## orthorhombic InBPBi (space group Pmm2)
GGA-PBE results
V/N: 23.4 A^3/atom

## cubic TiPbBa2O6 (space group Fm-3m)
PW91 results
V/N: 14.8 A^3/atom

## InGa3N4 (space group Pm-3m)
GGA-PBEsol results
heat of formation: -0.01 eV per atom

## rhombohedral TiZr2Hf2N5 (space group R-3m)
GGA-PBEsol results
V/N: 11.2 A^3/atom

## cubic AlFeLa2O6 (space group Fm-3m), at 7.5 GPa
HSE results
total magnetic moment per atom: 0.10 μB/atom

## trigonal SnSi7C8 (space group P3m1), -1.2% biaxial strain in the (0001) plane
GGA-PBEsol results
V/N: 10.8 A^3/atom

## BaPbHf2O6 (space group P4/mmm), +2.25% biaxial strain in the (110) plane
GGA-PBEsol results
average in-plane stress (σxx + σyy)/2 (tensile > 0): 6.894 GPa

## trigonal VZrS4 (space group P-3m1)
PBE+D3(BJ) results
max. atomic spin moment ms: 1.008 μB

## KCuH2Te2 (space group Pm), on the lattice of KNaH2Te2
LDA+U results
average electron effective mass: 0.29 mₑ

## Mg17La2Mn4 (space group Cm)
GGA-PBE results
total magnetic moment per atom: 0.30 μB/atom

## Sb3As (space group R-3m)
PET-OMAD-S (machine-learned potential) results
remark: without LO-TO splitting
ω_max(Γ): 160 cm-1

## InTe, sheet
PBE+D2 results
calculated band gap: 1.64 eV

## SnPb4SeTe4 (space group R3m)
GGA-PBEsol results
remark: doubtful
average electron effective mass: 0.12 mₑ

## tetragonal Al2SbAs (space group P-4m2)
r2SCAN0 results
calculated band gap: 2.22 eV

## CSi2O6 (space group C222)
SevenNet-l3i5 (machine-learned potential) results
remark: without LO-TO splitting
ω_max(Γ): 1220 cm-1

## monoclinic HgCd3S2Se2 (space group Pm)
PET-OMat-S (machine-learned potential) results
V/N: 28.2 A^3/atom